{"compound": "(001) SnF4 surface", "system": "reaction Sn(HCOO)* + 3 F* → Sn vacancy + SnF3(HCOO)(g) at a top Sn atom (originally bonded to 6 F), 1.65 nm² slab cell", "method": "rev-vdW-DF2//r2SCAN+rVV10", "remark": "not checked against measurements", "energy to desorb the etch product [eV]": 3.15}
{"compound": "amorphous Al2O3 surface bearing 7.2 OH per square nanometre", "system": "etch step *Al + *OH + HF(g) + H2O(g) → *Al-F + H2O(g) + H2O(g) (HF turning OH into H2O, with H2O as the proton's relay), 1.11 nm² slab cell", "method": "transition-state theory on rev-vdW-DF2//r2SCAN+rVV10", "remark": "not checked against measurements; a lower path may exist; one patch of a glass that a learned potential made; the products lie above the transition state; the surface is metastable, as it has a lower form", "log10 k (k in s⁻¹) at 25 °C, starting from the adsorbed state": 3.3, "log10 k (k in s⁻¹) at 250 °C, starting from the adsorbed state": 7.2, "log10 k (k in s⁻¹) at 600 °C, starting from the adsorbed state": 9.3}
{"compound": "N on O's site in a stack of monoclinic HfO2(010) between TiN(001) electrodes with 7.5 more O per nm²", "system": "1.5 Å from the outermost atomic plane of the electrode at interface 1, coordinated by 1 Hf and 1 Ti, 9.4×10¹³ cm⁻²", "method": "HSE06 hybrid DFT", "remark": "one site in one model; includes a wider rearrangement of the stack; not checked against measurements", "ΔE_f at the gate-electrode Fermi level, N2 and O2 molecules as references [eV]": 3.40}
{"compound": "Si0.5Ge0.5(100)-(2×1):Cl surface with one Cl bonded to each dimer atom", "system": "recoil ejection of GeCl from the surface, kick along the outward normal to the group GeCl as a whole, which has 1 Ge-Ge and 2 Ge-Si bonds to the surface and whose Ge lies 2.07 Å below the highest atom, 1.22 nm² cell at 0 K", "method": "r2SCAN molecular dynamics", "remark": "not checked against measurements", "outward translational energy of desorbed GeCl (estimated, 7.664 eV recoil) [eV]": 0.53}
{"compound": "Si dangling bond back-bonded to two N and one O near the Si2N2O/Si(001) interface", "system": "3.4 Å into the amorphous Si2N2O from interface 2, total charge 0, reaction: Si-H + H′2 → Si-H′ + HH′", "method": "r2SCAN meta-GGA", "remark": "one path at one site in one model; not checked against measurements", "E_IS − [E(neutral passivated site) + E(H2, gas)] [eV]": 0.31, "transition-state energy relative to the isolated neutral passivated site and gas-phase H2 [eV]": 2.64, "relative energy of the final state (zero = neutral passivated site alone + H2 gas) [eV]": 0.31}
{"compound": "3C-SiC", "space_group": "F-43m", "system": "In on C's site, charge +2, 3 unpaired electrons, no free-carrier scattering, 1e20 defects/cm³", "method": "r2SCAN + T-matrix and Boltzmann transport", "remark": "this method missed its lab check on dopants that give free carriers; the defect's scattering is probably a little low; leaves out scattering by the defect's spin or reorientation", "mean phonon-defect scattering rate at 2 THz (force-constant perturbation only) [ns⁻¹]": 0.24, "mean phonon-defect scattering rate at 3 THz (force-constant perturbation only) [ns⁻¹]": 1.3, "mean phonon-defect scattering rate at 4 THz (force-constant perturbation only) [ns⁻¹]": 5.9, "mean phonon-defect scattering rate at 6 THz (force-constant perturbation only) [ns⁻¹]": 270, "mean phonon-defect scattering rate at 8 THz (force-constant perturbation only) [ns⁻¹]": 160, "mean phonon-defect scattering rate at 12 THz (force-constant perturbation only) [ns⁻¹]": 120}
{"compound": "amorphous Al2O3 on (-201) β-Ga2O3", "system": "O atom (bonded to 3 Al at 1.74 to 1.93 Å; 2.8 Å from the defect's centre; 3.5 Å into the amorphous Al2O3 from the interface) at an O vacancy (charge 0; 5.4 Å into the amorphous Al2O3 from the interface) in a stack", "method": "HSE06 hybrid DFT", "remark": "one small model of the interface; the glass has partly ordered", "O IAO charge (ground state) [e]": -0.89}
{"compound": "the reaction Hf(N(CH3)2)* → Hf* + N(CH3)2* on Hf/N-terminated HfN(100)", "method": "harmonic transition-state theory on r2SCAN+rVV10//rev-vdW-DF2", "remark": "the same calculation in rev-vdW-DF2 missed its lab check on barriers; the program warned about an electronic state", "lg(k_fwd/s⁻¹) at 200 °C": -0.4, "lg(k_fwd/s⁻¹) at 300 °C": 1.9, "lg(k_fwd/s⁻¹) at 400 °C": 3.5, "log10(k_rev/s⁻¹) at 300 °C, per site at unit coverages": 8.0}
{"compound": "Si + Sr system (two neutral atoms in free space)", "system": "lowest state found, E_int/V_nn, with V_nn the nuclear repulsion energy", "method": "scalar-relativistic r2SCAN", "remark": "not checked against measurements", "screening function φ(1.8 Å)": 0.00105, "screening function φ(2 Å)": 0.000480, "screening function φ(2.2 Å)": 4.48e-05, "screening function φ(2.4 Å)": -0.000276, "screening function φ(2.6 Å)": -0.000544}
{"compound": "SiO2-on-silicon system with (111) substrate orientation", "system": "Si dangling bond (backed by three Si, a centre of the Pb family) (charge 0; spin moment 1 μB; 0.8 Å into the Si from the interface; nearest its centre are Si at 0.0 Å, Si at 2.3 Å and Si at 2.3 Å) in a stack", "method": "PBEsol on HSE06 geometries", "remark": "atoms' shifts narrowly missed their lab check; one small model of the interface", "initial-state Si 2p BE with the defect minus that without it, for one atom 4.0 Å from the defect center [eV]": 0.01, "defect-induced initial-state O 1s binding-energy shift averaged over 2 atoms 4.1 Å from the defect center [eV]": -0.01, "initial-state O 1s BE with the defect minus that without it, for one atom 4.2 Å from the defect center [eV]": -0.01}
{"compound": "interstitially incorporated Al in amorphous HfO2", "system": "midgap Fermi level", "method": "r2SCAN+rVV10 on r2SCAN geometries", "remark": "not checked against measurements; a learned potential made the glass", "minimum-energy charge state q [e]": 3}
{"compound": "alpha-quartz SiO2", "space_group": "P3221", "system": "Cr on Si's site", "method": "r2SCAN meta-GGA", "local magnetic moment on the Cr atom in charge state 0, within its PAW sphere [μ_B]": 1.72, "local magnetic moment on the Cr atom in charge state -1, within its PAW sphere [μ_B]": 2.57, "local magnetic moment on the Cr atom in charge state -2, within its PAW sphere [μ_B]": 3.29}
{"compound": "wurtzite GaN", "space_group": "P63mc", "system": "Ge on Ga's site next to a vacancy of Ga, charge -1, spin 1/2, about Cs symmetry", "method": "PBEsol on HSE06 geometries", "spin population summed over all Ga atoms [electrons]": 0.00, "spin population summed over all Ge atoms [electrons]": 0.00, "spin population summed over all N atoms [electrons]": 1.00}
{"compound": "the aqueous cleavage of the Si-N bond of SiH3-NHSiH3 (a cluster model of hydrogen-rich nitride or polysilazane) by OH⁻", "system": "3 further explicit waters, etchant at 1 mol/L, an alternative to the lowest path found, associative path", "method": "r2SCAN-D4/SMD//B3LYP-D4", "remark": "this method missed its lab check; the vibrations don't confirm a saddle; ωB97M-V's Si-N barriers are far below those from measured etch rates", "effective activation Gibbs energy at 25 °C (maximum rise above the lowest preceding minimum, reactants included) [kJ mol⁻¹]": 41.7}
{"compound": "amorphous multicomponent oxide with In, Ga and Zn cations in a mole ratio of 1:3:6", "system": "O atom (bonded to 1 In, 1 Ga and 2 Zn; 3.83 Å from the defect) at an O vacancy (charge +2; the missing O was bonded to 1 In, 2 Ga and 1 Zn; nearest metals Zn at 2.3 Å, In at 2.6 Å, Ga at 2.8 Å, Ga at 2.9 Å and Ga at 3.1 Å)", "method": "HSE06 on r2SCAN geometries", "remark": "such values missed their lab check; a learned potential made the glass", "¹⁷O quadrupole coupling constant (C_Q) [MHz]": 3.91}
{"compound": "diamond-cubic germanium", "space_group": "Fd-3m, no. 227", "system": "fluorine on a lattice site (F_{Ge})", "method": "HSE06 hybrid DFT", "remark": "a charge may not be stable; this method missed its lab check", "highest stable charge state [e]": 1, "lowest stable net charge [e]": -3}
{"compound": "Mn(CO)5⁺ + Cl + 2e⁻ channel in electron ionization of gaseous MnCl(CO)5", "method": "B2GP-PLYP-D3(BJ)//ωB97X-D3(BJ)", "remark": "not checked against measurements", "0 K thermochemical threshold energy [eV]": 10.97}
{"compound": "bare AlN(10-10)", "system": "Si atom (bonded to H and 3 N) of intact adsorbed SiH(NMe2)3, coverage 1.08 per nm²", "method": "PBEsol ΔSCF on r2SCAN+rVV10 geometries", "remark": "its lab check passed, but had no case like this; at best metastable, as a reacted form is lower", "BE(Si 2p3/2) relative to E_vac of the surface prior to adsorption (single-line experimental calibration) [eV]": 107.43}
{"compound": "reaction of Al(N(CH3)2)2* with TaBr5* to form Al(N(CH3)2)2Br* and TaBr4* on Al-terminated Al3Ta(110)", "method": "RPBE//rev-vdW-DF2", "remark": "only an estimate, as no saddle converged; further bonds break past the saddle", "energy barrier measured from the isolated adsorbed reactants [eV]": 0.38}
{"compound": "gas-phase ligand exchange MoCp(CO)2(NO) + AlCl3 → MoCl(CO)2(NO) + AlCpCl2", "method": "transition-state theory with Eckart tunneling on PBE0-D3(BJ)//ωB97X-D3(BJ)", "remark": "not checked against measurements; in ωB97M-V at 300 °C it's limited by the products' separation, so only an upper bound", "log₁₀[k_∞(100 °C)/(cm³ molec⁻¹ s⁻¹)]": -28.2, "log₁₀[k_∞(200 °C)/(cm³ molec⁻¹ s⁻¹)]": -23.9, "log₁₀[k_∞(300 °C)/(cm³ molec⁻¹ s⁻¹)]": -21.1, "log₁₀[k_∞(400 °C)/(cm³ molec⁻¹ s⁻¹)]": -19.2}
{"compound": "a free-standing (10-10) film of 6 cation layers cut from wurtzite (P63mc) ZnO", "system": "2×1 cell, with 1 H2O taken up on each face per 34 Å² cell", "method": "r2SCAN+rVV10", "remark": "not checked against measurements; sensitive to the arrangement of H", "abs. face-to-face vacuum-level offset [eV]": 0.02, "ionisation energy minus that of the adsorbate-free film (taken from the bulk valence band edge, mean of both sides) [eV]": -0.35}
{"compound": "gas-phase dissociation TiF2(NMe2)2 → TiF(NMe2)2 + F", "method": "ωB97M-V//ωB97X-D3(BJ)", "remark": "not checked against measurements", "bond dissociation energy at 0 K [eV]": 5.98}
{"compound": "gas-phase dissociation GeCl3(NMe2)⁻ → GeCl2(NMe2) + Cl⁻", "method": "ωB97M-V//ωB97X-D3(BJ)", "remark": "not checked against measurements", "dissociation energy at 0 K [eV]": 1.59}
{"compound": "CH3Cl adsorbed on Al-terminated θ-CuAl2(001)", "method": "rev-vdW-DF2", "remark": "this method missed its lab check", "adsorbate binding energy (negative = attractive) [eV]": -0.32, "formation energy taking CH4(g), HCl(g) and H2(g) as reference states [eV]": 0.52}
{"compound": "Ga7Pt3", "space_group": "Im-3m, no. 229", "system": "r2SCAN-relaxed structure", "method": "PBEsol + Boltzmann transport with a constant relaxation time", "remark": "the same calculation in r2SCAN missed its lab check on Hall coefficients for a constant mean free path; the mean Hall coefficient's sign depends on the scattering that is assumed", "ordinary low-field Hall coefficient R_H at 295 K (negative for electrons) [×10⁻¹⁰ m³/C]": 0.356}
{"compound": "hydrogen interstitial in melt-quenched amorphous InGaZnO4 (3 K/ps)", "system": "per-site values, averaged", "method": "HSE06 + transition-state theory with r2SCAN prefactors", "remark": "a learned potential made the glass; not checked against measurements", "log10 k_hop(100 °C) in s⁻¹, minimum-E_a H⁺ transfer to a neighbouring O, defect charge +1": 5.0, "log10 k_hop(250 °C) in s⁻¹, minimum-E_a H⁺ transfer to a neighbouring O, defect charge +1": 7.2, "log10 k_hop(400 °C) in s⁻¹, minimum-E_a H⁺ transfer to a neighbouring O, defect charge +1": 8.4}
{"compound": "dissociation of adsorbed SiHCl3 into adsorbed SiHCl2 and Cl on Mo(110)", "method": "rev-vdW-DF2", "remark": "not checked against measurements", "surface reaction energy ΔE, each adsorbate in its own cell [eV]": -2.84}
{"compound": "CO(ads) layer on C49-TiSi2(021) (Si-term., a < c < b)", "system": "slab cell with a surface area of 1.36 nm²", "method": "r2SCAN+rVV10//rev-vdW-DF2", "remark": "not checked against measurements", "average E_ads at 11.1 adsorbates/nm², negative for exothermic adsorption [eV]": -0.90, "average E_ads at 11.8 adsorbates/nm², negative for exothermic adsorption [eV]": -0.84}
{"compound": "dissociation of adsorbed cyclo[C(CH2)CCHCHCH] into cyclo[C(CH)CCHCHCH]* and H* on Pt(111)", "method": "harmonic transition-state theory on RPBE//rev-vdW-DF2", "lg(k_fwd/s⁻¹) at 200 °C": 5.6, "lg(k_fwd/s⁻¹) at 300 °C": 7.0, "lg(k_fwd/s⁻¹) at 400 °C": 8.0, "log10(k_rev/s⁻¹) at 300 °C, per site at unit coverages": 6.8}
{"compound": "amorphous multicomponent oxide with In, Ga and Zn cations in a mole ratio of 5:1:6", "system": "O atom (bonded to 3 In and 1 Ga; 3.44 Å from the defect) at interstitial H (charge +1; as a hydroxyl; nearest metals Zn at 2.2 Å, Zn at 2.3 Å, Zn at 2.4 Å, In at 2.8 Å and In at 2.9 Å)", "method": "HSE06 on r2SCAN geometries", "remark": "such values missed their lab check; a learned potential made the glass", "¹⁷O quadrupole coupling constant (C_Q) [MHz]": 3.76}
{"compound": "antipolar orthorhombic (Pbca) Hf0.5Zr0.5O2 doped with 6.25 cat.% Y, charge-compensated by oxygen vacancies on 1.56% of the O sites", "system": "polar-phase (001) in-plane lattice, ε_∥ = +3%, this phase in its lowest-energy epitaxial orientation, single quasirandom Hf15Zr15Y2O63 supercell", "method": "HSE06 on r2SCAN+rVV10 geometries", "remark": "not checked against measurements", "offset of the highest occupied level from that of the polar Pca2_1 film, aligned at the anions [eV]": -0.01, "conduction band minimum relative to that of the polar Pca21 film (aligned at the anions) [eV]": 0.17}
{"compound": "Hf0.5Zr0.5O2 in the tetragonal P42/nmc phase with 6.25% calcium and 6.25% tungsten substitution on the cation sublattice", "system": "cell and ions relaxed to zero stress, single Hf14Zr14Ca2W2O64 SQS cell", "method": "HSE06 hybrid DFT", "remark": "not checked against measurements; the tetragonal cell is distorted, and is tetragonal only on average", "theoretical E_g (counting any defect levels) [eV]": 4.5}